Computed values

We ran MACE-MPA-0 (machine-learned potential) on Co2Pd3Si10 in I4/mmm (-1.6% biaxial strain in the (001) plane) and found that its average volume per atom is 14.8 A^3/atom.

We ran PET-OMat-S (machine-learned potential) on Fe2MnPt3Ni2 in Pmmm (remark: not the ground state) and found that its average volume per atom is 13.4 A^3/atom.

When ZrTa5C6 in P2/m (-3% biaxial strain in the (001) plane) is calculated with PET-OMAD-S (machine-learned potential), the average volume per atom is 10.8 A^3/atom.

When orthorhombic PtPdGeSi in Pmn21 is calculated with PET-OMat-S (machine-learned potential), the average volume per atom is 16.0 A^3/atom.